crystal	space group	case	experiment	method	remark	result
Mg2TiO4	C2/m, monoclinic	-	-	DFT-HSE06	-	calculated smallest direct gap 4.333 eV
CaO2	Cmcm	+1.5% biaxial strain in the (001) plane	-	DFT-HSE06	-	calculated smallest direct gap 4.947 eV; energy relative to the unstrained cell 2.364 meV/atom; mean in-plane stress, positive in tension 2.026 GPa
α-cristobalite-like CO2	-	-	-	GLLB-SC	-	calculated smallest direct gap 10.68 eV
GaBNP	Pmc21, orthorhombic	-3.6% uniaxial strain along [100], other dimensions held	-	evGW0@r²SCAN	-	calculated smallest direct gap 1.668 eV
Na2CN2	C2/m, monoclinic	-	-	r²SCAN0	-	calculated smallest direct gap 5.797 eV
GaAl3As2PSb	Pm, monoclinic	-0.5% biaxial strain in the (001) plane	-	optB86b-vdW	-	calculated smallest direct gap 0.183 eV
CdZn4Se2Te3	R3m, rhombohedral	-	-	DD-RSH-CAM	-	calculated smallest direct gap 1.904 eV
HfAuIn	F-43m	-	-	DFT-PBEsol	-	calculated smallest direct gap 0.759 eV
Ca6SeSTe4	C2/m, monoclinic	on the lattice of Sr6SeSTe4	-	DFT-HSE06	-	calculated smallest direct gap 2.792 eV
MgCd2Te3	Cmc21, orthorhombic	-0.75% uniaxial strain along [001]	-	DSH	-	calculated smallest direct gap 2.618 eV
Y4Se3SCl4	Fmm2	+2.25% shear strain between [100] and [001]	-	vdW-DF	-	calculated smallest direct gap 2.521 eV
γ-CsPbI3	Pnma, orthorhombic	-	-	DFT-HSE06	-	calculated smallest direct gap 3.304 eV
Fr2MgH4	I4/mmm, tetragonal	-	-	DFT-HSE06	-	calculated smallest direct gap 3.882 eV; hole mass (harmonic mean over directions) 0.916 m_e
Na4AuBr2Cl	P2/m, monoclinic	-	-	DFT-HSE06	-	calculated smallest direct gap 2.963 eV
Mg5SSe4	I4/mmm, tetragonal	+0.75% biaxial strain in the (001) plane	-	evGW@r²SCAN	-	calculated smallest direct gap 3.640 eV
Ba2CdTe2F2	P-4m2, tetragonal	-	-	DFT-r2SCAN	-	calculated smallest direct gap 2.194 eV
KPtO6I	P312	-	-	evGW@r²SCAN	-	calculated smallest direct gap 5.183 eV
LaBiAl2O6	R3, rhombohedral	+3% biaxial strain in the (0001) plane	-	DFT (LDA)	-	calculated smallest direct gap 2.798 eV
CaB2HfO6	R-3c	-	-	DFT-PBEsol	-	calculated smallest direct gap 5.082 eV
KHgF	P4/nmm, tetragonal	-	-	DFT-HSE06	doubtful: it relaxed to a cell whose proportions differ from the given one's by over 8%	calculated smallest direct gap 2.605 eV
AgTlSe	Pnma, orthorhombic	-2.4% biaxial strain in the (010) plane	-	DD-r²SCANH	-	calculated smallest direct gap 1.229 eV
CuGe2P3	Imm2, orthorhombic	on the lattice of CuSi2P3	unstrained CuGe2P3 (E1, F-43m): optical gap = 0.9 eV (powder, 300 K, diffuse reflection)	DFT-HSE06	doubtful	calculated smallest direct gap 0.558 eV
KCdBiCl6	P312	-	-	DFT-r2SCAN	-	calculated smallest direct gap 4.447 eV
Sr4CdHgAs4	Cm	-	-	DFT-r2SCAN	-	calculated smallest direct gap 0.596 eV
InAlN2	R-3m, rhombohedral	+1.6% biaxial strain in the (11-20) plane	Al0.5In0.5N (alloy, wurtzite, P63mc): optical gap = 2.56 eV (film, sputtered on sapphire, degenerate n-type 10^20-10^21 cm-3, Burstein-Moss shifted)	DSH	-	calculated smallest direct gap 3.200 eV
CdZnTe2	Pmm2, orthorhombic	+2% biaxial strain in the (001) plane, other dimensions held	-	r²SCAN+SOC	-	calculated smallest direct gap 0.939 eV
RbCd4P2As	R-3m, rhombohedral	+1.5% biaxial strain in the (0001) plane, other dimensions held	-	DFT-r2SCAN	-	calculated smallest direct gap 0.191 eV
Ba3InN3	P63/m, hexagonal	on the lattice of Ba3GaN3	-	HISS	-	calculated smallest direct gap 1.583 eV
orthorhombic SiSe2	Ibam, orthorhombic	at 1 GPa	-	HSE06+D3(BJ)	-	calculated smallest direct gap 2.809 eV
CsAuC2	P42/mmc, tetragonal	-	-	DFT-r2SCAN	-	calculated smallest direct gap 2.114 eV
Sc2O3	Pbcn	-	Sc2O3 (Ia-3): band gap = 5.7 eV	DFT-HSE06	-	calculated smallest direct gap 5.467 eV
In2PbCl6	R3	on the lattice of In2PbBr6	-	DFT-HSE06	-	calculated smallest direct gap 3.955 eV